Calculated properties

Task: estimate the r2SCAN meta-GGA result for Ni migration by the vacancy mechanism in Ni2Al3 [P-3m1] (self-diffusion) (remark: not checked against measurements; the whole cell distorts, so it may depend on the cell's size; activation energies built on it missed their lab check).
Answer: migration barrier within the (001) plane 2.61 eV and upper bound on the barrier to 3D long-range migration, Em 2.76 eV

Task: estimate the HSE06 hybrid DFT result for interstitial Pt in alpha-Al2O3 [R-3c] (net spin 0 μB at charge +4 and 1 μB at charge +3) (remark: the same atoms are lower as another defect; an unsure charge correction).
Answer: mass-weighted lattice relaxation ΔQ between the +4 and +3 charge states 1.62 amu^½ Å and maximum atomic displacement between charge states +4 and +3 0.20 Å